Computed values

According to r2SCAN+rVV10, monoclinic MnGaP2O8 (C2) has a largest spin moment on one atom of 3.340 μB.
At the r2SCAN+rVV10 level, hexagonal CuInBi (P63mc) shows a formation energy of 0.11 eV per atom.
At the PBEsol level, Sc3Zr2TiCo6 (Cmmm) (+2.4% biaxial strain in the (001) plane, other dimensions held) shows a density of states within about 0.4 eV of the Fermi level of 0.761 states/eV per atom, a spin polarisation near the Fermi level of 8.19 %, a largest spin moment on one atom of 0.714 μB, an energy relative to the unstrained cell of 16.83 meV/atom and a mean in-plane stress, positive in tension of 7.305 GPa.
According to PBEsol, CsNaZnO2 (C2/c) (remark: without LO-TO splitting) has a highest zone-center phonon frequency of 496 cm⁻¹.
At the PET-MAD-S 1.6 (machine-learned potential) level, orthorhombic WCo (Pmma) (biaxial ε∥ = -0.75%, (001) plane) shows a lowest optical phonon at the zone centre (negative if imaginary) of 37.60 cm⁻¹.
According to r²SCAN, tetragonal KLi2BP2 (I4/mmm) has a formation energy of -0.61 eV per atom.
At the r²SCAN level, rhombohedral SrSiF6 (R-3) shows a static dielectric constant of 5.3.
At the r²SCAN level, tetragonal MnAgAu2S4 (I-42m) shows a net magnetic moment of 0.25 μB per atom.
According to MS2, tetragonal YIr2B2C (I4/mmm) has a density of states within about 0.2 eV of the Fermi level of 0.326 states/eV per atom.
According to TASK, rhombohedral KLaCs2I6 (R3) (constrained to the KLaTl2I6 lattice) has a calculated band gap of 4.45 eV.
According to PET-MAD-S 1.6 (machine-learned potential), orthorhombic Sr2MgGa7 (C222) has a shear modulus (Hill average) of 33.25 GPa, a Young's modulus (Hill average) of 81.31 GPa, a highest zone-centre vibration of the computed cell of 262.8 cm⁻¹, a Poisson's ratio (Hill average) of 0.223, a longitudinal speed of sound in a polycrystal of 4.169 km/s and a transverse speed of sound in a polycrystal of 2.490 km/s.
According to r2SCAN+D3(BJ), tetragonal LuSeF (P4/nmm) has a static dielectric constant of 17.0.